Ge dangling bond backed by two Si and one Ge near the interface of SiO$_{2}$ on relaxed Si$_{0.25}$Ge$_{0.75}$(001), 0.9 Å into the Si0.25Ge0.75 from interface 1, total charge 0, reaction: Ge-H → H in one of that atom's back bonds | HSE06 (remark: one path at one site in one model; this method missed its lab check) | activation barrier in the forward direction: 1.63 eV
near-interface H_i at the In$_{0.5}$Ga$_{0.5}$As(110)/Al$_{2}$O$_{3}$ interface, 0.2 Å into the amorphous Al2O3 from interface 2, the lower (110) face of In0.5Ga0.5As against Al2O3, bonded to 1 As at charge +1, bonded to 1 Al + 1 Ga at charge -1 | HISS (remark: one site in one model; includes a wider rearrangement of the stack; the same calculation in HSE06 missed its lab check) | thermodynamic charge transition level ε(+1/-1) referenced to the In$_{0.5}$Ga$_{0.5}$As valence band maximum: 0.72 eV